An In atom (neighbours O at 2.08, 2.08, 2.15, 2.21 and 2.31 Å; nearest metal In at 3.00 Å) in amorphous InGaZnO4 of low density (5.24 g/cm³) (defect-free, quenched sample 6) was studied in HSE06 ΔSCF on r2SCAN geometries (remark: not checked against measurements; a learned potential made the glass), where its core-level In 3d binding-energy shift (relative to its element's mean in the defect-free film) equals 0.11 eV.